monoclinic Ba2Sr3CaO6 (C2)
functional: rigid-ion Morse (force field)
bulk modulus: 72 GPa

orthorhombic TiPt5 (Cmmm)
functional: MEAM (force field)
bulk modulus: 264 GPa

cubic Ca4Po3Te (Pm-3m)
functional: PBEsol
bulk modulus: 37 GPa

trigonal TaSn2S3Se3 (P3m1)
functional: HSE06+D3(BJ)
bulk modulus: 47 GPa

trigonal TiNb7Al4C4 (P3m1)
functional: HSE06
bulk modulus: 178 GPa

CsPdBr3 (C2/m)
functional: PBEsol
bulk modulus: 9 GPa

monoclinic Zn4Hg4SeSTe6 (Cm)
functional: PET-OMat-S (machine-learned potential)
bulk modulus: 40 GPa

TaPt2 (Pnma)
functional: SevenNet-0 (machine-learned potential)
bulk modulus: 231 GPa

orthorhombic Hg4S3Se (Pmn21)
functional: PET-OMat-S (machine-learned potential)
bulk modulus: 47 GPa

tetragonal Hf5NbRu4 (P4/mmm)
functional: PET-OMAD-S (machine-learned potential)
bulk modulus: 171 GPa

tetragonal WPt2Cu (P4/mmm)
functional: EAM (force field)
bulk modulus: 188 GPa

tetragonal MoRh2Co (I4/mmm)
functional: PBEsol
bulk modulus: 278 GPa

orthorhombic BaPt2Cu2Au (Cccm)
functional: PET-OMAD-S (machine-learned potential)
bulk modulus: 114 GPa

Ba2PbBr3I3 (P-62m)
functional: AM05
bulk modulus: 30 GPa

TaRhAl2 (P4/mmm)
functional: PET-MAD-S 1.6 (machine-learned potential)
bulk modulus: 177 GPa

triclinic Al5Ga3Ge4O20 (P1)
functional: MACE-MPA-0 (machine-learned potential)
bulk modulus: 120 GPa